| compound | case | method | remark | result |
|---|---|---|---|---|
| Ce-substituted Pca2₁ Hf₀.₅Zr₀.₅O₂, 12.5% of cation sites | single-domain (111) epitaxial film at -2% in-plane biaxial strain, single Hf₁₄Zr₁₄Ce₄O₆₄ SQS, 1 ∥ long axis, 3 ∥ polarization defined relative to the fluorite phase | DFT-PBEsol | not checked against measurements | e33 -1.90 C/m²; e31 -0.97 C/m²; e32 -1.53 C/m²; e15 -0.04 C/m²; e24 0.84 C/m² |
| (Zn, Hf)-codoped w-Al₀.₆₇Sc₀.₃₃N with Zn on 2.08% and Hf on 2.08% of cation sites | zero pressure, one Al₃₀Sc₁₆HfZnN₄₈ SQS, single-domain state | DFT-r2SCAN | not checked against measurements | e33 2.51 C/m²; e31 -0.70 C/m²; e15 -0.23 C/m²; e31,f -2.30 C/m² |
| wurtzite Al0.67Sc0.33N with Ga on 8.33% of the cation sites | (0001) film at +1% biaxial strain, one quasi-random Al28Sc16Ga4N48 cell, single domain | DFT-PBEsol | not checked against measurements | e33 3.02 C/m²; e31 -0.75 C/m²; e15 -0.19 C/m²; e31,f -3.12 C/m² |
| (Zn, Nb)-codoped w-GaN with Zn on 4.17% and Nb on 2.08% of cation sites | zero pressure, one Ga₄₅Zn₂NbN₄₈ SQS, single-domain state | DFT-HSE06 | not checked against measurements | e33 0.79 C/m²; e31 -0.40 C/m²; e15 -0.28 C/m²; e31,f -0.61 C/m² |
| Gd-substituted polar orthorhombic ZrO₂ with Gd on 6.25% of cation sites and 1.56% of the O sites vacant to compensate it | σ = 0, Zr₃₀Gd₂O₆₃ SQS (one configuration), monodomain, direction 1 = longest axis, direction 3 = +P defined from the fluorite structure | r2SCAN+rVV10 | not checked against measurements | e33 -1.22 C/m²; e31 -0.73 C/m²; e32 -1.68 C/m²; e15 -0.03 C/m²; e24 0.84 C/m² |
| (Zn, Zr)-codoped w-GaN with Zn on 16.7% and Zr on 16.7% of cation sites | (0001) film, equibiaxial strain 0%, one SQS realization (Ga₃₂Zn₈Zr₈N₄₈), single polarization domain | DFT-PBEsol | not checked against measurements | e33 1.82 C/m²; e31 -0.53 C/m²; e15 -0.28 C/m²; e31,f -1.33 C/m² |
| Lu-substituted polar orthorhombic ZrO₂ with Lu on 12.5% of cation sites and 3.12% of the O sites vacant to compensate it | σ = 0, Zr₂₈Lu₄O₆₂ SQS (one configuration), monodomain, direction 1 = longest axis, direction 3 = +P defined from the fluorite structure | DFT (LDA) | not checked against measurements; the polar phase is strongly distorted; functionals disagree widely; the atoms moved further after the cell was relaxed, which leaves some stress | e33 1.19 C/m² |
| wurtzite GaN with La on 33.3% of the cation sites | (0001) film at -2% biaxial strain, one quasi-random Ga32La16N48 cell, single domain | DFT-PBEsol | not checked against measurements; functionals disagree widely | e33 0.28 C/m² |
| Ce-substituted Pca2₁ ZrO₂, 25% of cation sites | σ = 0, Zr₂₄Ce₈O₆₄ SQS (one configuration), monodomain, direction 1 = longest axis, direction 3 = +P defined from the fluorite structure | r2SCAN+rVV10 | not checked against measurements; the polar phase is strongly distorted; functionals disagree widely | e33 -0.94 C/m² |
| (Ca, Si)-codoped w-GaN with Ca on 12.5% and Si on 12.5% of cation sites | zero pressure, one Ga₃₆Ca₆Si₆N₄₈ SQS, single-domain state | r2SCAN+rVV10 | not checked against measurements | e33 0.86 C/m²; e31 -0.37 C/m²; e15 -0.34 C/m²; e31,f -0.65 C/m² |
| wurtzite AlN with Mg and Zr substituting for 12.5% and 12.5% of all cations, respectively, and occupying entire [0001] cation columns | Al₃₆Mg₆Zr₆N₄₈ supercell, cell relaxed to zero stress, no domain walls | r2SCAN+rVV10 | not checked against measurements | e33 1.99 C/m²; e31 -0.72 C/m²; e15 -0.29 C/m²; e31,f -1.50 C/m² |
| Al-doped polar orthorhombic ZrO₂ (Pca2₁) with Al on 6.25% of cation sites, compensating vacancies on 1.56% of O sites, and the dopants filling adjacent cation planes normal to b in turn | 0 GPa, relaxed Zr₃₀Al₂O₆₃ supercell, single domain, 1-axis on the long axis, 3-axis on the polarization vector as defined from cubic fluorite | DFT (LDA) | not checked against measurements | e33 -2.02 C/m²; e31 -1.14 C/m²; e32 -1.85 C/m²; e15 -0.12 C/m²; e24 0.97 C/m² |
| Gd-substituted polar orthorhombic Hf₀.₅Zr₀.₅O₂ with Gd on 6.25% of cation sites and 1.56% of the O sites vacant to compensate it | single-domain (111) epitaxial film at +2% in-plane biaxial strain, single Hf₁₅Zr₁₅Gd₂O₆₃ SQS, 1 ∥ long axis, 3 ∥ polarization defined relative to the fluorite phase | DFT-PBEsol | not checked against measurements | e33 -1.36 C/m²; e31 -2.17 C/m²; e32 -1.88 C/m²; e15 -0.34 C/m²; e24 0.75 C/m² |
| La-substituted polar orthorhombic HfO₂ with La on 6.25% of cation sites and 1.56% of the O sites vacant to compensate it | single-domain (111) epitaxial film at 0% in-plane biaxial strain, single Hf₃₀La₂O₆₃ SQS, 1 ∥ long axis, 3 ∥ polarization defined relative to the fluorite phase | DFT-r2SCAN | not checked against measurements | e33 -1.30 C/m²; e31 -1.91 C/m²; e32 -1.53 C/m²; e15 -0.39 C/m²; e24 0.56 C/m² |
| wurtzite GaN with Sc on 41.7% of the cation sites | stress-free, one quasi-random Ga28Sc20N48 cell, single domain | DFT-r2SCAN | not checked against measurements | e33 1.86 C/m²; e31 -0.53 C/m²; e15 -0.22 C/m²; e31,f -1.67 C/m² |
| (Be, Si)-codoped w-AlN with Be on 8.33% and Si on 8.33% of cation sites | zero pressure, one Al₄₀Be₄Si₄N₄₈ SQS, single-domain state | DFT-HSE06 | not checked against measurements | e33 1.44 C/m²; e31 -0.56 C/m²; e15 -0.26 C/m²; e31,f -0.98 C/m² |
| wurtzite Al₀.₇₅Sc₀.₂₅N alloyed with Hf at 8.33% of the metal sites and C at 8.33% of the non-metal sites | zero pressure, one Al₃₂Sc₁₂Hf₄C₄N₄₄ SQS, single-domain state | DFT-r2SCAN | not checked against measurements | e33 2.50 C/m²; e31 -0.72 C/m²; e15 -0.21 C/m²; e31,f -2.11 C/m² |
| wurtzite Al₀.₇₅Sc₀.₂₅N containing 16.7 at.% gallium relative to total cations | zero pressure, one Al₂₈Sc₁₂Ga₈N₄₈ SQS, single-domain state | DFT-PBEsol | not checked against measurements | e33 2.09 C/m²; e31 -0.69 C/m²; e15 -0.29 C/m²; e31,f -1.77 C/m² |
| wurtzite AlN with Mg on 8.33% of the cation sites and Ti on 8.33% of the cation sites | (0001) film at -3% biaxial strain, one quasi-random Al40Mg4Ti4N48 cell, single domain | r2SCAN+rVV10 | not checked against measurements | e33 1.18 C/m²; e31 -0.76 C/m²; e15 -0.48 C/m²; e31,f -1.12 C/m² |
| wurtzite-structure Al₀.₇₅Sc₀.₂₅N with 12.5% cation-site occupancy by zirconium and 4.17% charge-compensating metal-site vacancies | zero pressure, one Al₂₈Sc₁₂Zr₆N₄₈ SQS, single-domain state | DFT-HSE06 | not checked against measurements | e33 3.00 C/m²; e31 -0.61 C/m²; e15 -0.16 C/m²; e31,f -2.53 C/m² |
| wurtzite AlN with B on 8.33% of the cation sites | (0001) film at +3% biaxial strain, one quasi-random Al44B4N48 cell, single domain | r2SCAN+rVV10 | not checked against measurements | e33 2.15 C/m²; e31 -0.38 C/m²; e15 0.04 C/m²; e31,f -1.15 C/m² |
| polar orthorhombic (Pca21) ZrO2 with Y on 6.25% of the cation sites and Nb on 6.25% of the cation sites | (001) film at -2% biaxial strain, one quasi-random Zr28Y2Nb2O64 cell, single domain, axis 1 the long one and 3 along the polarization as counted from fluorite | r2SCAN+rVV10 | not checked against measurements | e33 -1.02 C/m²; e31 -0.95 C/m²; e32 -2.00 C/m²; e15 -0.05 C/m²; e24 0.91 C/m² |
| wurtzite AlN containing 33.3 at.% lutetium relative to total cations | (0001) film, equibiaxial strain +3%, one SQS realization (Al₃₂Lu₁₆N₄₈), single polarization domain | r2SCAN+rVV10 | not checked against measurements | e33 2.92 C/m²; e31 -0.67 C/m²; e15 -0.11 C/m²; e31,f -2.56 C/m² |
| polar Pca2₁ phase of HfO₂ with 12.5 cat.% Lu and 12.5 cat.% Nb | σ = 0, Hf₂₄Lu₄Nb₄O₆₄ SQS (one configuration), monodomain, direction 1 = longest axis, direction 3 = +P defined from the fluorite structure | r2SCAN+rVV10 | not checked against measurements | e33 -1.47 C/m²; e31 -1.92 C/m²; e32 -1.60 C/m²; e15 -0.29 C/m²; e24 0.74 C/m² |
| (Mg, Zr)-codoped w-AlN with Mg on 16.7% and Zr on 16.7% of cation sites | (0001) film, equibiaxial strain -2%, one SQS realization (Al₃₂Mg₈Zr₈N₄₈), single polarization domain | DFT-PBEsol | not checked against measurements | e33 1.89 C/m²; e31 -0.75 C/m²; e15 -0.49 C/m²; e31,f -1.63 C/m² |
| wurtzite-structure AlN with 6.25% cation-site occupancy by hafnium and 2.08% charge-compensating metal-site vacancies | (0001) film, equibiaxial strain +1%, one SQS realization (Al₄₄Hf₃N₄₈), single polarization domain | DFT (LDA) | not checked against measurements | e33 2.15 C/m²; e31 -0.59 C/m²; e15 -0.29 C/m²; e31,f -1.46 C/m² |
| wurtzite-structure Zn₀.₆₇Mg₀.₃₃O with 12.5% cation-site occupancy by yttrium and 6.25% charge-compensating metal-site vacancies | zero pressure, one Zn₂₃Mg₁₆Y₆O₄₈ SQS, single-domain state | DFT-PBEsol | not checked against measurements | e33 1.58 C/m²; e31 -0.58 C/m²; e15 -0.48 C/m²; e31,f -1.50 C/m² |
| oxygen-doped wurtzite AlN (6.25% of the anion sites) with 2.08% compensating cation vacancies | (0001) film at +2% biaxial strain, Al47N45O3 cell, single domain | DFT-PBEsol | not checked against measurements | e33 2.00 C/m²; e31 -0.63 C/m²; e15 -0.22 C/m²; e31,f -1.37 C/m² |
| Co-substituted polar orthorhombic Hf₀.₅Zr₀.₅O₂ with Co on 6.25% of cation sites and 3.12% of the O sites vacant to compensate it | σ = 0, Hf₁₅Zr₁₅Co₂O₆₂ SQS (one configuration), monodomain, direction 1 = longest axis, direction 3 = +P defined from the fluorite structure | DFT-PBEsol | not checked against measurements; the gap is narrow, which makes responses unsure | e33 -0.90 C/m²; e31 -0.78 C/m²; e32 -1.19 C/m²; e15 0.01 C/m²; e24 0.67 C/m² |
| polar orthorhombic (Pca21) Hf0.5Zr0.5O2 with Al on 6.25% of the cation sites and compensating vacancies on 1.56% of the O sites | (111) film at +1% biaxial strain, one quasi-random Hf15Zr15Al2O63 cell, single domain, axis 1 the long one and 3 along the polarization as counted from fluorite | r2SCAN+rVV10 | not checked against measurements | e33 -1.24 C/m²; e31 -1.99 C/m²; e32 -1.74 C/m²; e15 -0.33 C/m²; e24 0.94 C/m² |
| polar orthorhombic (Pca21) Hf0.5Zr0.5O2 with S on 3.12% of the anion sites | σ = 0, Hf₁₆Zr₁₆O₆₂S₂ SQS (one configuration), monodomain, direction 1 = longest axis, direction 3 = +P defined from the fluorite structure | DFT-r2SCAN | not checked against measurements | e33 -1.42 C/m²; e31 -1.66 C/m²; e32 -1.71 C/m²; e15 -0.26 C/m²; e24 0.71 C/m² |
| wurtzite AlN with Ca on 8.33% of the cation sites and Zr on 8.33% of the cation sites | (0001) film at +2% biaxial strain, one quasi-random Al40Ca4Zr4N48 cell, single domain | DFT-r2SCAN | not checked against measurements | e33 2.16 C/m²; e31 -0.51 C/m²; e15 -0.20 C/m²; e31,f -1.48 C/m² |